Simulation summary

We ran HSE06 on arsenic incorporated on the nitrogen sublattice in wurtzite AlN (charge +3, spin 1/2, about C1 symmetry, nucleus: Al with 3 N at 1.83 to 1.87 Å and 1 As at 2.28 Å, 2.28 Å from the atom with the most spin) (remark: the isotropic part lacks core polarization) and found that its principal ²⁷Al hyperfine coupling of smallest magnitude is -14.0 MHz, its principal ²⁷Al hyperfine coupling of second-largest magnitude is -14.3 MHz and its largest-magnitude principal component of A(²⁷Al) is -14.5 MHz. We ran HSE06 on an aluminum-site vacancy paired with germanium incorporated on the aluminum sublattice in alpha-Al$_{2}$O$_{3}$ (charge -1, spin 1/2, about C1 symmetry, nucleus: Al with 6 O at 1.84 to 1.99 Å, 1.99 Å from the atom with the most spin) (remark: the isotropic part lacks core polarization) and found that its principal ²⁷Al hyperfine coupling of smallest magnitude is -10.4 MHz, its principal ²⁷Al hyperfine coupling of second-largest magnitude is -13.2 MHz and its largest-magnitude principal component of A(²⁷Al) is -13.4 MHz.